Simulation summary

According to r2SCAN meta-GGA, Sn2IrO6 [Cmmm] has a ΔE_f of -1.51 eV per atom.